Computed values

- clean Ir(111), ordered monolayer of the thiol C12H26S (R-SH → RS* + ½ H2, R = dodecyl), grafting density 4.49 molecules/nm², 2 per simulation cell: optB88-vdW on rev-vdW-DF2 geometries (remark: not checked against measurements; a thicker slab probably binds a little more strongly) ΔE_rxn per molecule (vs uncoated surface + gas, negative if favourable) -3.02 eV
- clean Cu2O(111) surface, ordered monolayer of the carboxylic acid C5H10O2 (R-COOH → RCOO* + H*, R = butyl, H* on a surface anion), grafting density 4.84 molecules/nm², 3 per simulation cell: rev-vdW-DF2 (remark: not checked against measurements; a non-stoichiometric surface may be more stable; not every molecule is bonded to the surface; protons moved, so the layer isn't quite the equation's product; includes a rearrangement of the surface) ΔE_rxn per molecule (vs uncoated surface + gas, negative if favourable) -1.55 eV, areal reaction energy ΔE/A (uncoated surface and gas as reference, ΔE < 0 favorable) -7.5 eV/nm²
- bare Co(0001), ordered monolayer of the phosphonic acid C2H7O3P (R-PO(OH)2 → RPO3H* + ½ H2, R = ethyl), 4.76 molecules per nm², 1 per cell: BEEF-vdW on rev-vdW-DF2 geometries (remark: not checked against measurements) ΔE_rxn per molecule (vs uncoated surface + gas, negative if favourable) -1.27 eV, bare-substrate work function 5.14 eV
- adsorbate-free α-Al2O3(0001), ordered monolayer of the carboxylic acid C12H22O2 (R-COOH → RCOO* + H*, R = undec-10-enyl, H* on a surface anion), grafting density 2.56 molecules/nm², 1 per simulation cell: BEEF-vdW on rev-vdW-DF2 geometries (remark: not checked against measurements) ΔE_rxn per molecule (vs uncoated surface + gas, negative if favourable) -2.82 eV
- clean Au(111), ordered monolayer of the alkyne C10H18 (R-C≡CH → RCC* + ½ H2, R = octyl), grafting density 3.92 molecules/nm², 2 per simulation cell: BEEF-vdW on rev-vdW-DF2 geometries (remark: not checked against measurements; without the herringbone reconstruction) ΔE_rxn per molecule (vs uncoated surface + gas, negative if favourable) 0.22 eV, bare-substrate work function 5.39 eV
- clean TiN(100) surface, ordered monolayer of the phosphonic acid C8H19O3P (R-PO(OH)2 → RPO3* + H2, R = octyl), grafting density 3.74 molecules/nm², 1 per simulation cell: rev-vdW-DF2 (remark: not checked against measurements) ΔE_rxn per molecule (vs uncoated surface + gas, negative if favourable) -3.26 eV, areal reaction energy ΔE/A (uncoated surface and gas as reference, ΔE < 0 favorable) -12.2 eV/nm², bare-substrate work function 3.20 eV
- bare monoclinic WO3(001), ordered monolayer of the thiol C10H5F17S (R-SH → RS* + H*, R = 1H,1H,2H,2H-perfluorodecyl, H* on a surface anion), 3.69 molecules per nm², 2 per cell: optB88-vdW on rev-vdW-DF2 geometries (remark: not checked against measurements; protons moved, so the layer isn't quite the equation's product) ΔE_rxn per molecule (vs uncoated surface + gas, negative if favourable) -2.21 eV
- clean Mo(110), ordered monolayer of the phosphonic acid C10H6F17O3P (R-PO(OH)2 → RPO3H* + ½ H2, R = 1H,1H,2H,2H-perfluorodecyl), grafting density 2.86 molecules/nm², 1 per simulation cell: rev-vdW-DF2 (remark: not checked against measurements) ΔE_rxn per molecule (vs uncoated surface + gas, negative if favourable) -3.36 eV, areal reaction energy ΔE/A (uncoated surface and gas as reference, ΔE < 0 favorable) -9.6 eV/nm², bare-substrate work function 4.85 eV
- clean Cu(100), ordered monolayer of the alkyne C20H38 (R-C≡CH → RCC* + ½ H2, R = octadecyl), grafting density 5.26 molecules/nm², 2 per simulation cell: r2SCAN+rVV10 on rev-vdW-DF2 geometries (remark: not checked against measurements) ΔE_rxn per molecule (vs uncoated surface + gas, negative if favourable) -2.81 eV, bare-substrate work function 4.66 eV
- bare m-HfO2(-111) surface, ordered monolayer of the carboxylic acid C3H6O2 (R-COOH → RCOO* + H*, R = ethyl, H* on a surface anion), grafting density 4.58 molecules/nm², 2 per simulation cell: r2SCAN+rVV10 on rev-vdW-DF2 geometries (remark: not checked against measurements) ΔE_rxn per molecule (vs uncoated surface + gas, negative if favourable) -2.36 eV
- clean W(110), ordered monolayer of the carboxylic acid C7H6O2 (R-COOH → RCOO* + ½ H2, R = phenyl), grafting density 4.04 molecules/nm², 2 per simulation cell: BEEF-vdW on rev-vdW-DF2 geometries (remark: not checked against measurements) ΔE_rxn per molecule (vs uncoated surface + gas, negative if favourable) -2.16 eV, bare-substrate work function 5.07 eV
- (101) surface of α-cristobalite SiO2 with a single-silanol density of 4.9 nm⁻², ordered monolayer of the silanetriol C10H7F17O3Si (O-H* + R-Si(OH)3 → O-Si(OH)2R* + H2O, R = 1H,1H,2H,2H-perfluorodecyl), grafting density 2.45 molecules/nm², 1 per simulation cell: optB88-vdW on rev-vdW-DF2 geometries (remark: not checked against measurements; the silanes aren't cross-linked) ΔE_rxn per molecule (vs uncoated surface + gas, negative if favourable) -1.87 eV